Calculated properties

When zirconium titanate (space group P2/c, No. 13) is calculated with BLYP (remark: doubtful), the directionally averaged hole effective mass (harmonic mean) is 1.653 m₀.

When lithium zinc thiophosphate (space group I-4, No. 82) is calculated with mBJ, the directionally averaged hole effective mass (harmonic mean) is 1.188 m₀.

We ran r2SCAN+D3(BJ) on Ca2SrF6 (space group I4/mmm, No. 139) (ε_biax = +2% in the (001) plane, all other strains zero) and found that its directionally averaged hole effective mass (harmonic mean) is 2.131 m₀, its strain energy is 6.891 meV atom⁻¹ and its average in-plane stress (tensile positive) is 3.734 GPa.

When h-BN (space group P63/mmc) (-1.6% uniaxial strain along [11-20]) is calculated with rev-vdW-DF2 (remark: doubtful: the cell may not be fully relaxed), the directionally averaged hole effective mass (harmonic mean) is 0.937 m₀.

We ran AM05 on RbCsF2 (space group P4/mmm, No. 123) (remark: doubtful) and found that its directionally averaged hole effective mass (harmonic mean) is 1.926 m₀.

When β-Si3N4 (space group P63/m) is calculated with GGA-PBEsol, the directionally averaged hole effective mass (harmonic mean) is 1.017 m₀.

We ran revPBE on HfSi3O8 (space group P2/m) (on the lattice of GeSi3O8) and found that its directionally averaged hole effective mass (harmonic mean) is 1.671 m₀.

We ran optB88-vdW on Sn2ZrPb3O9 (space group P4mm, No. 99) and found that its directionally averaged hole effective mass (harmonic mean) is 1.116 m₀.

When Al2PAs (space group R3m, No. 160) is calculated with GGA-PBE, the directionally averaged hole effective mass (harmonic mean) is 0.287 m₀.

We ran GLLB-SC on WMo3S8 (space group Pmm2) and found that its directionally averaged hole effective mass (harmonic mean) is 0.823 m₀.

When high quartz (silica) (+0.75% uniaxial deformation along [1-100]) is calculated with r²SCAN (remark: doubtful), the directionally averaged hole effective mass (harmonic mean) is 2.432 m₀.

When InScO3 (space group R-3c, No. 167) is calculated with SCAN, the directionally averaged hole effective mass (harmonic mean) is 0.814 m₀.

We ran DFT-LDA on Sn3Ge3N8 (space group Pm, No. 6) ((001) in-plane biaxial strain of -1%) (remark: doubtful) and found that its directionally averaged hole effective mass (harmonic mean) is 2.325 m₀.

We ran GGA-PBEsol on HfSi3C4 (space group R3m, No. 160) and found that its directionally averaged hole effective mass (harmonic mean) is 0.676 m₀.

When Al3Ga5P3As5 (space group P3m1, No. 156) is calculated with DFT-LDA, the directionally averaged hole effective mass (harmonic mean) is 0.203 m₀.

When Ti2ZrGeO8 (space group P2, No. 3) is calculated with DFT-LDA (remark: doubtful), the directionally averaged hole effective mass (harmonic mean) is 3.537 m₀.

We ran GLLB-SC on Zn2Na2O3 (space group P43212, No. 96) and found that its directionally averaged hole effective mass (harmonic mean) is 1.267 m₀.

We ran DFT-LDA on Cd2ZnSeTe2 (space group Imm2) (+2.25% shear strain between [010] and [001]) and found that its directionally averaged hole effective mass (harmonic mean) is 0.133 m₀, its strain energy is 1.090 meV atom⁻¹ and its σ_shear is 0.538 GPa.

When TiZrBa2O6 (space group P4/mmm, No. 123) is calculated with GGA-PBEsol, the directionally averaged hole effective mass (harmonic mean) is 1.219 m₀.

When HfGeTa2O8 (space group Pmm2, No. 25) is calculated with r2SCAN+rVV10, the directionally averaged hole effective mass (harmonic mean) is 1.845 m₀.

We ran GGA-PBE on Al2GaP3 (space group Imm2, No. 44) and found that its directionally averaged hole effective mass (harmonic mean) is 0.303 m₀.

When Mg2TiSiO6 (space group Cm) is calculated with mBJ (remark: doubtful), the directionally averaged hole effective mass (harmonic mean) is 4.787 m₀.

When CuBiNCl (space group R3m) is calculated with rev-vdW-DF2, the directionally averaged hole effective mass (harmonic mean) is 0.852 m₀.

We ran rev-vdW-DF2 on Hf3TiS8 (space group P-3m1) and found that its directionally averaged hole effective mass (harmonic mean) is 0.835 m₀.